C22H18B2 (P2_1/c, monoclinic), at 8 GPa / non-SCC DFTB+LJ (tight binding) (remark: doubtful) / average electron effective mass 4.35 m0
InB3N4 (Cm, monoclinic) / HLE17 / average electron effective mass 0.41 m0
AlSbSe (P2_1/m, monoclinic) / r2SCAN+D3(BJ) / average electron effective mass 0.60 m0
Zn4Be3S6Se (R3m) / DFT-PBEsol (remark: doubtful) / average electron effective mass 0.42 m0
orthorhombic magnesium silicon nitride / LAK / average electron effective mass 0.37 m0
Li2HgSiS2Se2 (Fmm2, orthorhombic) / DFT-PBEsol / average electron effective mass 0.20 m0
Mg3Zn3S4Se2 (P3m1, trigonal) / TASK / average electron effective mass 0.28 m0
AGSe (Ibam, orthorhombic) / DFT (LDA) (remark: doubtful) / average electron effective mass 0.15 m0